Simulation summary

When PbSn2Si [#187] (ε = -3% along [0001], all other strain components zero) is calculated with HSE06 (remark: doubtful), the density of states within about 0.2 eV of the Fermi level is 0.122 states/eV per atom.